Calculated properties

According to transition-state theory on rev-vdW-DF2//r²SCAN+rVV10, the reaction Ru(acac)2(CO)2 → RuC12H14O6* (in which the surface's Si-Si bond parts; Ru(acac)2(CO)2 = bis(acetylacetonato)dicarbonylruthenium) on H-terminated Si(100)-(2×1), one H per surface dimer atom (surface cell area 2.36 nm², p = 10 Pa) (remark: this method missed its lab check on sticking probabilities; with estimated vibrations) has a log10 of the surface reaction rate constant relative to the adsorbed state, k in s⁻¹, T = 250 °C of -7.5. According to transition-state theory on rev-vdW-DF2//r²SCAN+rVV10, the reaction Hf(NMe2)4 → HfC8H24N4(H)* (in which the surface's O-H bond parts, with what it took from the surface in brackets; Hf(NMe2)4 = tetrakis(dimethylamido)hafnium) at a full inhibitor layer of dichlorodimethylsilane (bound by SiMe2Cl2 + H* → SiC2H6Cl* + HCl; 3.3 per nm²), less one molecule per cell, on amorphous HfO2 with 6.7 OH per nm² (1.19 nm² cell, gas at 10 Pa) (remark: not checked against measurements; one patch of a glass that a learned potential made; with estimated vibrations) has a log10 of the surface reaction rate constant relative to the adsorbed state, k in s⁻¹, T = 250 °C of 1.9. According to transition-state theory on rev-vdW-DF2//r²SCAN+rVV10, the reaction HfCl4 → HfCl3* + Cl* at a full inhibitor layer of phenol (bound by phenol → C6H5O* + ½ H2; 4.7 per nm²), less one molecule per cell, on clean Cu(111) surface (surface cell area 1.48 nm², p = 10 Pa) (remark: not checked against measurements; from a constrained structure, not a true saddle; the inhibitors move aside, over an unknown barrier; with estimated vibrations) has a log10 of the surface reaction rate constant relative to the adsorbed state, k in s⁻¹, T = 250 °C of 7.3. According to transition-state theory on optB88-vdW//r²SCAN+rVV10, the reaction RuO4 → RuO4* (between the inhibitors) at a full inhibitor layer of 1-hexyne (bound by BuCCH → C6H9* + ½ H2; 6.3 per nm²), less one molecule per cell, on clean Ru(0001) surface (surface cell area 1.57 nm², p = 10 Pa) (remark: not checked against measurements; from a constrained structure, not a true saddle; the adsorbed precursor is ionized, so this holds only at about one per cell; the top may be a constrained point on the way into the layer; with estimated vibrations) has a log10 of the surface reaction rate constant relative to the adsorbed state, k in s⁻¹, T = 250 °C of 9.2.